Computed values

When the (100) surface of Pb3Sn2Se2Te3 [C2/m] (19.1 Å film) is calculated with r2SCAN meta-GGA, the mean nearest-neighbor separation is 3.002 Å, the slab thickness between the outermost nuclei is 18.37 Å and the minimum atomic pair distance r_min is 2.863 Å.
When ThCr2Si2-type SrRh2As2(100) (8.1 Å thick layer) is calculated with r2SCAN meta-GGA, the mean nearest-neighbor separation is 2.567 Å, the slab thickness between the outermost nuclei is 6.639 Å and the minimum atomic pair distance r_min is 2.358 Å.
When Bi1 Zr1(001) [P4/nmm] (12.5 Å thick layer) is calculated with r2SCAN meta-GGA, the mean nearest-neighbor separation is 3.026 Å, the slab thickness between the outermost nuclei is 10.56 Å and the minimum atomic pair distance r_min is 3.022 Å.
When Ag1 Al2 Co1(10-10) [P-3m1] (9.8 Å thick layer) is calculated with r2SCAN meta-GGA, the mean nearest-neighbor separation is 2.477 Å, the slab thickness between the outermost nuclei is 7.928 Å and the minimum atomic pair distance r_min is 2.364 Å.
We ran HSE06 hybrid DFT on the (100) surface of CaAl2Te4 [I422] (12.0 Å film) and found that its mean nearest-neighbor separation is 2.725 Å, its slab thickness between the outermost nuclei is 11.19 Å and its minimum atomic pair distance r_min is 2.612 Å.
We ran r2SCAN meta-GGA on As1 Ga2 In3 Sb4(100) [Imm2] (4.4 Å thick layer) and found that its mean nearest-neighbor separation is 2.650 Å, its slab thickness between the outermost nuclei is 3.351 Å and its minimum atomic pair distance r_min is 2.585 Å.
We ran r2SCAN meta-GGA on Al4 Cu1 Ni2 Pt1(110) [P4mm] (8.2 Å thick layer) and found that its mean nearest-neighbor separation is 2.481 Å, its slab thickness between the outermost nuclei is 6.550 Å and its minimum atomic pair distance r_min is 2.373 Å.
When the (100) surface of Ba2CuN2 [I4/mmm] (4.0 Å film) is calculated with r2SCAN meta-GGA, the mean nearest-neighbor separation is 2.079 Å, the slab thickness between the outermost nuclei is 2.852 Å and the minimum atomic pair distance r_min is 1.794 Å.
When Bi1 In5 Mg2(100) [Pbam] (13.6 Å thick layer) is calculated with DFT (PBEsol), the mean nearest-neighbor separation is 3.080 Å, the slab thickness between the outermost nuclei is 12.41 Å and the minimum atomic pair distance r_min is 2.993 Å.
We ran r2SCAN meta-GGA on the (110) surface of ZrPd4Zn5 [P4/mmm] (4.3 Å film) and found that its mean nearest-neighbor separation is 2.598 Å, its slab thickness between the outermost nuclei is 2.439 Å and its minimum atomic pair distance r_min is 2.532 Å.
When a (110) film of Al1 Co3 Pt2 (~8 Å slab cut parallel to {110} of the tetragonal parent structure, with Mn occupying the outermost Al sites) is calculated with DFT (PBEsol), the mean nearest-neighbor separation is 2.460 Å, the separation of the outermost nuclei along the surface normal is 5.998 Å and the distance from a substituted site to the nearest host atom in the film is 2.455 Å.
When Ba2 O4 Si1(010) [P21/m] (8.5 Å thick layer) is calculated with HSE06 hybrid DFT, the mean nearest-neighbor separation is 1.909 Å, the slab thickness between the outermost nuclei is 7.957 Å and the minimum atomic pair distance r_min is 1.616 Å.
We ran DFT (PBEsol) on Co2 Ga4 Ru1 Y1(10-10) [R-3m] (4.7 Å thick layer) and found that its mean nearest-neighbor separation is 2.466 Å, its slab thickness between the outermost nuclei is 4.321 Å and its minimum atomic pair distance r_min is 2.365 Å.
We ran r2SCAN meta-GGA on Nb1 O4 V1(001) [I41/a] (10.1 Å thick layer) and found that its mean nearest-neighbor separation is 1.901 Å, its slab thickness between the outermost nuclei is 9.815 Å and its minimum atomic pair distance r_min is 1.865 Å.
We ran r2SCAN meta-GGA on K3 Ni1 O2(100) [P42/mnm] (6.0 Å thick layer) and found that its mean nearest-neighbor separation is 2.130 Å, its slab thickness between the outermost nuclei is 4.518 Å and its minimum atomic pair distance r_min is 1.711 Å.
When Hf1 O4 V1(100) [Pmmm] (7.7 Å thick layer) is calculated with r2SCAN meta-GGA, the mean nearest-neighbor separation is 1.914 Å, the slab thickness between the outermost nuclei is 6.502 Å and the minimum atomic pair distance r_min is 1.789 Å.
We ran DFT (PBEsol) on the (10-10) surface of Mn5Si [P-62m] (14.7 Å film) (remark: doubtful) and found that its mean nearest-neighbor separation is 2.379 Å, its slab thickness between the outermost nuclei is 13.57 Å and its minimum atomic pair distance r_min is 2.275 Å.
When In3 La3 Ni1 Pt2(10-10) [P-62m] (13.1 Å thick layer) is calculated with r2SCAN meta-GGA, the mean nearest-neighbor separation is 2.864 Å, the slab thickness between the outermost nuclei is 11.72 Å and the minimum atomic pair distance r_min is 2.679 Å.
When Ge1 Pd1 Pt1(100) [I-4m2] (9.9 Å thick layer) is calculated with r2SCAN meta-GGA, the mean nearest-neighbor separation is 2.489 Å, the slab thickness between the outermost nuclei is 8.190 Å and the minimum atomic pair distance r_min is 2.433 Å.
When Ca1 In4 Zn1(110) [Cmcm] (13.0 Å thick layer) is calculated with r2SCAN meta-GGA, the mean nearest-neighbor separation is 2.889 Å, the slab thickness between the outermost nuclei is 12.22 Å and the minimum atomic pair distance r_min is 2.722 Å.
When the (001) surface of YPd4Sb2 [P42/mnm] (8.6 Å film) is calculated with r2SCAN meta-GGA, the mean nearest-neighbor separation is 2.704 Å, the slab thickness between the outermost nuclei is 6.837 Å and the minimum atomic pair distance r_min is 2.605 Å.
When a (110) film of Ag1 Mg3 Sr4 (approximately 11 Å thick, indexed in the ordered unit cell, with Ca on the outermost Sr sites) is calculated with DFT (PBEsol), the mean nearest-neighbor separation is 3.286 Å, the separation of the outermost nuclei along the surface normal is 8.520 Å and the distance from a substituted site to the nearest host atom in the film is 3.293 Å.
When Ag1 Y4(101) [I4/mmm] (10.4 Å thick layer) is calculated with r2SCAN meta-GGA, the mean nearest-neighbor separation is 3.181 Å, the slab thickness between the outermost nuclei is 9.483 Å and the minimum atomic pair distance r_min is 2.991 Å.
When the (010) surface of LaPdCuSn2 [P21/m] (6.7 Å film) is calculated with r2SCAN meta-GGA, the mean nearest-neighbor separation is 2.739 Å, the slab thickness between the outermost nuclei is 4.895 Å and the minimum atomic pair distance r_min is 2.548 Å.
We ran DFT (PBEsol) on a (001) film of BaNiGe (about 8 Å thick (on the ordered crystal's own axes), with Sn for the outermost Ge) and found that its mean nearest-neighbor separation is 2.610 Å, its separation of the outermost nuclei along the surface normal is 7.146 Å and its distance from a substituted site to the nearest host atom in the film is 2.459 Å.
We ran DFT (PBEsol) on a (101) film of Co2 Fe2 Pd1 (approximately 11 Å thick, indexed in the ordered unit cell, with Mn on the outermost Co sites) and found that its mean nearest-neighbor separation is 2.421 Å, its separation of the outermost nuclei along the surface normal is 10.54 Å and its distance from a substituted site to the nearest host atom in the film is 2.496 Å.
We ran r2SCAN meta-GGA on the (10-10) surface of TiCoSn [P63/mmc] (11.4 Å film) and found that its mean nearest-neighbor separation is 2.597 Å, its slab thickness between the outermost nuclei is 10.46 Å and its minimum atomic pair distance r_min is 2.434 Å.
When Ba1 Bi2 O6(11-20) [P-31m] (8.4 Å thick layer) is calculated with HSE06 hybrid DFT, the mean nearest-neighbor separation is 2.103 Å, the slab thickness between the outermost nuclei is 7.624 Å and the minimum atomic pair distance r_min is 1.937 Å.
We ran DFT (PBEsol) on Ce1 Cr1 S3(010) [Pnma] (3.7 Å thick layer) and found that its mean nearest-neighbor separation is 2.317 Å, its slab thickness between the outermost nuclei is 3.000 Å and its minimum atomic pair distance r_min is 2.216 Å.
We ran r2SCAN meta-GGA on As3 Ba1(010) [P21/c] (7.8 Å thick layer) and found that its mean nearest-neighbor separation is 2.639 Å, its slab thickness between the outermost nuclei is 7.544 Å and its minimum atomic pair distance r_min is 2.379 Å.
We ran DFT (PBEsol) on Br3 Cs1 In1(10-10) [R-3] (4.7 Å thick layer) and found that its mean nearest-neighbor separation is 2.792 Å, its slab thickness between the outermost nuclei is 4.290 Å and its minimum atomic pair distance r_min is 2.507 Å.
When Al2 Ga1 Ni4 Y1(10-10) [R-3m] (3.5 Å thick layer) is calculated with r2SCAN meta-GGA, the mean nearest-neighbor separation is 2.365 Å, the slab thickness between the outermost nuclei is 3.387 Å and the minimum atomic pair distance r_min is 2.213 Å.